SrPd5 (space group P6/mmm) by r2SCAN -> formation energy -0.4 eV/atom
LuRuGe2 (space group Pbam) by r2SCAN -> formation energy -0.7 eV/atom
Li2AgSb (space group F-43m) by r2SCAN -> formation energy -0.5 eV/atom
NaMgAs (space group P4/nmm) by r2SCAN -> formation energy -0.8 eV/atom
W2N3 (space group Cm) by r2SCAN -> formation energy -0.6 eV/atom
ilmenite magnesium metastannate by HSE06 -> formation energy -2.1 eV/atom
calcio-olivine (C2S) by r2SCAN+rVV10 -> formation energy -3.4 eV/atom; vs experimental value: formation enthalpy = -539 kcal/mol, or -3.339 eV/atom (γ, single crystal, 298 K)
YB5O9 (yttrium pentaborate) (space group P2_1/c) by r2SCAN -> formation energy -2.8 eV/atom
Nb5Se2 (space group I4/mmm) by optB86b-vdW -> formation energy -0.5 eV/atom
FeAl12 (space group Im-3) by r2SCAN -> formation energy 0.0 eV/atom
La2FeGa10 (space group I4/mmm) by r2SCAN -> formation energy -0.5 eV/atom
Cr2IrAl2B2 (space group Cmmm) by r2SCAN -> formation energy -0.6 eV/atom
ordered Ga0.5Al0.5Sb (space group R3m) by HSEsol -> formation energy -0.2 eV/atom
SrPd2In (space group Pnma) by r2SCAN -> formation energy -0.7 eV/atom
Zr3Mn4Si4 (space group Immm) by r2SCAN -> formation energy -0.7 eV/atom
Ca2Ru2O7 (space group Fd-3m) by r2SCAN -> formation energy -2.0 eV/atom
Li2BaSe2 (space group I4/mmm) by r2SCAN -> formation energy -1.8 eV/atom
Ge2SeS (space group Pmc21) by r2SCAN+rVV10 -> formation energy -0.2 eV/atom
Zr3Te2 (space group I4/mmm) by optB86b-vdW -> formation energy -0.7 eV/atom
V8Ga (space group I4/mmm) by r2SCAN -> formation energy -0.1 eV/atom
Sr8Y4CuW3O24 (space group P-1) by r2SCAN+U+rVV10 -> formation energy -3.1 eV/atom
TiPdGe (space group Pnma) by r2SCAN -> formation energy -0.7 eV/atom
Sb2TeBr (space group R-3m) by r2SCAN+rVV10 -> formation energy -0.3 eV/atom
tetragonal TlInSe2 (space group I4/mcm) by r2SCAN+rVV10 -> formation energy -0.7 eV/atom